{"formula": "(110) Y3Ag2In surface", "sg": "P4/mmm, tetragonal", "case": "10.2-Å-thick slab", "xc": "DFT (r2SCAN)", "mean nearest-neighbour distance [Å]": 3.049, "slab thickness between the outermost nuclei [Å]": 8.033, "minimum interatomic distance [Å]": 2.961}
{"formula": "MgLaPd2", "sg": "R-3m, rhombohedral", "xc": "SevenNet-0 (machine-learned potential)", "E_f [eV atom⁻¹]": -0.79}
{"formula": "WRh4Pt4", "sg": "I4/mmm", "case": "(001) surface, 7.8 Å film", "xc": "DFT-LDA", "vacuum work function [eV]": 5.36}
{"formula": "Sn6SiO8", "sg": "I-4m2", "case": "Re substituting for Sn, 1 in 12", "xc": "vdW-DF2", "total spin magnetic moment of the cell [Bohr magnetons]": 1, "largest local spin magnetic moment μ_spin [Bohr magnetons]": 0.756}
{"formula": "(110) CoCrP2 surface", "sg": "Pmc21, orthorhombic", "case": "8.2-Å-thick slab", "xc": "v2-sregTM", "theoretical energy gap [eV]": 0.00}
{"formula": "orthorhombic SrSnO3", "sg": "Pnma, orthorhombic", "case": "Y dopant on a Sr site (Y_Sr), sublattice concentration 1/8", "xc": "DFT (PBEsol)", "substitutional energy [eV]": -0.76}
{"formula": "(100) orthorhombic CaVO3 surface", "sg": "Pnma, orthorhombic", "case": "10.6-Å-thick slab", "xc": "hybrid DFT (HSE06)", "E_vac − E_VBM [eV]": 4.86}
{"formula": "MgY2Cu2", "sg": "P4/mbm, tetragonal", "case": "neutral antisite Mg on the Y sublattice (Mg_Y), 30-atom host supercell", "xc": "r2SCAN+D3(BJ)-ATM", "density of states within about 0.4 eV of the Fermi energy [states/eV per atom]": 0.781}
{"formula": "(001) La2Sb surface", "sg": "Pnma, orthorhombic", "case": "21.0-Å-thick slab", "xc": "r2SCAN+SOC", "density of states within about 0.2 eV of the Fermi energy [states/eV per atom]": 1.103}
{"formula": "(10-10) Ni2Cu7 surface", "sg": "P-31m, trigonal", "case": "7.5-Å-thick slab", "xc": "DFT (r2SCAN)", "mean nearest-neighbour distance [Å]": 2.420, "slab thickness between the outermost nuclei [Å]": 6.145, "minimum interatomic distance [Å]": 2.345}
{"formula": "AuSnAs", "sg": "P3m1, trigonal", "xc": "optB88-vdW", "density of states within about 0.2 eV of the Fermi energy [states/eV per atom]": 0.487, "⟨vF⟩ [10⁵ m/s]": 9.125}
{"formula": "MgMn2Zn3Se6", "sg": "P-62m", "xc": "DFT (r2SCAN)", "volumetric mass density [g/cm^3]": 4.750, "mean nearest-neighbour distance [Å]": 2.503, "unit-cell parameter a [Å]": 7.514, "lattice constant c [Å]": 5.749, "mean Mn–neighbor distance (5 nearest neighbors) [Å]": 2.649, "mean Zn–neighbor distance (5 nearest neighbors) [Å]": 2.653}